With r2SCAN+rVV10, we obtain for the band of the O-C stretch of CH3 bonded to O (the 2nd highest in wavenumber of 3 such; one mode per cell) at the reacting site before the step O-Hf(OMe)3* → O-HfH(OMe)2* + H2C=O (earlier: Hf(OMe)4 monomer binds at O-H and loses OMe as MeOH) on (101)-oriented alpha-cristobalite SiO2 with 4.9 Q3 Si-OH surface sites per nm² (cell area 1.6 nm²) a mean bond distance of the stretching bonds of 1.415 Å and a longitudinal Cartesian force constant between the bonded atoms of 21.3 eV/Å².